amorphous phase of In-Ga-Zn-O with 3:1:1 cation stoichiometry, O atom (bonded to 3 In and 1 Zn; 2.63 Å from the defect) at an O vacancy holding two H (charge +2; as one H on metal and a hydroxyl; the missing O was bonded to 4 In; nearest metals In at 2.1 Å, In at 2.5 Å, In at 2.6 Å, In at 3.1 Å and In at 3.7 Å) by r²SCAN (remark: such values missed their lab check; a learned potential made the glass) => oxygen-17 quadrupolar coupling C_Q 2.41 MHz, ηQ 0.62
hydroxylated low-cristobalite SiO2(101) with 4.9 non-geminal silanols per nm², etch step (*O)3Si(OH) + HF(g) + H2O(g) → (*O)3SiF + H2O(g) + H2O(g) (HF replacing OH, with H2O as the proton's relay), cell area 1.63 nm² by ωB97M-V//r2SCAN+rVV10 with a CCSD(T) cluster correction (remark: r2SCAN+rVV10 missed its lab check on barriers; a lower path may exist) => reaction barrier with respect to the adsorbed reactant 1.08 eV, saddle-point energy relative to the separated reactants -0.12 eV, reverse activation energy from the adsorbed products 1.26 eV, overall activation barrier including product desorption (maximum energy increase from any state to a subsequent one) 1.15 eV
diamond cubic silicon [Fd-3m, no. 227], Ga_Si-Ga_Si associate, total magnetic moment 1 μB for q = -1 and 0 μB for q = -2 by HISS (remark: the pair isn't bound at some charges; this method missed its lab check) => (−1/−2) level relative to the valence band maximum 1.11 eV, (−1/−2) level's depth below the conduction band minimum 0.31 eV
reaction Si2H6* → 2 SiH3* on Rh(211) precovered with 1.7 hfac per nm², 1.78 nm² cell, hfac: hexafluoroacetylacetonate by r2SCAN+rVV10//rev-vdW-DF2 (remark: the same calculation in rev-vdW-DF2 missed its lab check on clean surfaces' barriers; an adsorbed state may be short-lived; the layer has a lower arrangement that the search missed; the layer rearranges into a higher form than its reference, and a lower one may exist; the search may have missed a lower arrangement of the layer; the path may rise further; only an estimate, as no saddle converged; the slab's lower magnetic state isn't used) => ETS − E(separately adsorbed products) 5.35 eV
gaseous IrO2H2, name: dihydridodioxoiridium by G0W0@ωB97X-D3(BJ)//ωB97X-D3(BJ) (remark: not checked against measurements) => binding energy of the occupied level numbered 13 from the HOMO, degenerate sets counted once 15.8 eV, binding energy of the occupied level numbered 14 from the HOMO, degenerate sets counted once 15.9 eV, binding energy of the occupied level numbered 15 from the HOMO, degenerate sets counted once 16.4 eV, binding energy of the occupied level numbered 16 from the HOMO, degenerate sets counted once 28.6 eV, binding energy of the occupied level numbered 17 from the HOMO, degenerate sets counted once 29.5 eV, binding energy of the occupied level numbered 18 from the HOMO, degenerate sets counted once 30.3 eV
scandium trialuminide [Pm-3m, no. 221], random substitution of aluminum by nickel, Al-site fraction 4%, overall site fraction 2.9/100 by LDA on PBEsol geometries => N(EF) 0.33 states/(eV atom)
NbAs [I41md], free-standing 1.73 nm thick (100) film, 10 atomic layers by RPBE on rescaled r2SCAN geometries (remark: not checked against measurements) => per-atom excess energy E_exc vs. bulk (0 K) 0.262 eV atom⁻¹, (E − E_bulk)/A at 0 K (A the nominal surface area) 2.02 J/m²
the reaction CH3C(CH2)NH2* → CH2C(CH2)NH2* + H* on Ni/Si-terminated NiSi(010) (axes b < a < c) by r2SCAN+rVV10//rev-vdW-DF2 (remark: the same calculation in rev-vdW-DF2 missed its lab check; a much lower path may exist) => activation energy from the adsorbed reactant 1.67 eV, transition-state energy referenced to the vapor-phase reactant -1.15 eV